Computed values

| Crystal | Space group | Case | Method | Remark | Result |
|---|---|---|---|---|---|
| half-Heusler CoGeNb | - | - | WC | - | theoretical largest energy gap near the Fermi level 1.080 eV; theoretical electronic gap between occupied and empty levels 1.080 eV |
| ordered Hf0.6Zr0.4Se2 | - | Hf_Zr^{×} center in a sheet, supercell of 30 atoms | HSE06 hybrid DFT | - | ionisation energy 5.99 eV |
| AlLa3MnS7 | P6_3 | Ga_Mn center, 1 in every 4 substituted | HSE06 hybrid DFT | not the ground state | theoretical electronic gap between occupied and empty levels 0.305 eV; net magnetic moment of the simulation cell (spin only) 14 μB; maximum spin magnetic moment on a single atom 4.273 μB |
| Ag2Ir13Ta12 | Cm | two solute atoms near each other | HSE06 hybrid DFT | - | near-Fermi-level density of states (DOS, window half-width ≈ 0.4 eV) 0.506 states/eV per atom |
| iron monoaluminide (FeAl) | Imma | (0 1 0)-oriented surface, 8.0 Å slab | PBEsol+DMFT | - | maximum PM-phase persistent d-shell moment 2.025 μB; largest equal-time local magnetic moment of any d shell 2.424 μB |
| AgAsAuO4P | Pm | - | optB88-vdW | doubtful: it includes the strain energy of another functional's geometry | ΔH_f -0.80 eV/atom |
| CoNi2Si5V | Imm2 | (1 0 0)-oriented surface, 5.7 Å slab | r2SCAN+rVV10 | - | E_vac − E_F 4.89 eV |
| lithium cobalt phosphate (LiCoPO4) | C2/c | Co_Li^{×} center, supercell of 42 atoms | GAM | - | net magnetic moment of the simulation cell (spin only) 20 μB; maximum spin magnetic moment on a single atom 2.591 μB |